r2SCAN+rVV10 gives Ti₄ScTe₈ in R3̄m, No. 166 a D(EF) with spin-orbit interaction of 0.43 per eV per atom.

r2SCAN gives AgBS2 in R3c a conduction-band effective mass of 1.80 m0.

r2SCAN+rVV10 gives C₇H₈O₂S₂ in P2₁/c, No. 14 a n(C 2p) per atom summed over filled states of 2.9, a centre of gravity of the occupied C 2p states with respect to the top of the valence band of -5.06 eV, a n(H 1s) per atom summed over filled states of 0.7, a centre of gravity of the occupied H 1s states with respect to the top of the valence band of -5.58 eV, a n(O 2p) per atom summed over filled states of 4.8 and a centre of gravity of the occupied O 2p states with respect to the top of the valence band of -4.14 eV.

r2SCAN gives Pd₃Fe₂ in I4/mmm, No. 139 a magnetic moment per atom of 1.5 μB/atom.

r2SCAN+U gives Mo₂ZnO₄ in Fd3̄m, No. 227 an electron DOS mass mde of 0.50 m0, a NC (300 K) of 8.9e+18 per cm³, an energy distance to the next-lowest conduction band with the same spin orientation of 0.60 eV, a hole effective mass mh* of 2.6 m0, a hole density-of-states effective mass of 2.4 m0 and a valence band effective density of states Nv at 300 K of 9.4e+19 per cm³.

r2SCAN predicts that RuRhSn4 in I4/mcm has a CIELAB lightness of 72, a CIE a* of 3, a colour coordinate b* of 1 and a CIELAB chroma of 4.

r2SCAN gives PtRuMoV in Pmmm, No. 47 an average V Bader charge of 1.13 e, an average Mo Bader charge of 0.63 e, an average Ru Bader charge of -0.48 e and an average Pt Bader charge of -1.28 e.

r2SCAN+rVV10 predicts that HfPaNa₂Te₄ in P2/m, No. 10 has a D(EF) with spin-orbit interaction of 0.46 per eV per atom.